Computed values

formula & case & functional & remark & result \\
\hline
dissociation of adsorbed MoOCl4 into adsorbed MoCl4 and O on CH3-precovered Mo(110) (7.1 CH3 per nm²) & 1.12 nm² cell & RPBE//rev-vdW-DF2 & the barrier may be too high, as the path starts above the reactants' lowest state; the layer rearranges into a higher form than its reference, and a lower one may exist & apparent activation barrier, referenced to the gas-phase reactant 0.88 eV; ΔΔE_TS (covered − clean, each vs. gas phase) 4.64 eV \\
the reaction chd* → cyclo[CH2CHCHCHCHCH]* + H* on Ru(0001) precovered with 1.9 (EtCp) per nm² & 1.59 nm² cell, chd: 1,3-cyclohexadiene & optB88-vdW//rev-vdW-DF2 & the same calculation in rev-vdW-DF2 missed its lab check on clean surfaces' barriers; any barrier to entering the layer is left out & apparent activation barrier, referenced to the gas-phase reactant -1.71 eV \\
CH3Cl* → CH3* + Cl* on Ir(111) & - & RPBE//rev-vdW-DF2 & a stray imaginary mode, so a lower structure may lie near; the program warned about an electronic state & apparent activation barrier, referenced to the gas-phase reactant 1.40 eV \\
loss of one H atom from adsorbed CH3OH to the Rh(111) surface, leaving CH2OH* and H*, at a chlorine precoverage of 6.0 atoms per nm² & 1.01 nm² cell & RPBE//rev-vdW-DF2 & any barrier to entering the layer is left out & apparent activation barrier, referenced to the gas-phase reactant 1.02 eV \\
TiBr4* dissociation to TiBr3* + Br* over Cl-precovered (10.3 nm⁻²), Si-terminated C54-TiSi2(111) & 1.36 nm² cell & r2SCAN+rVV10//rev-vdW-DF2 & the same calculation in rev-vdW-DF2 missed its lab check on clean surfaces' barriers; the layer has a lower arrangement that the search missed; the saddle has no imaginary mode on a rigid slab; the surface itself rearranges; counts from the reactant's rearranged layer; the top may be too high, as its layer is in a higher form than the reactant's; may include a further rebuilding of the surface & apparent activation barrier, referenced to the gas-phase reactant 0.61 eV \\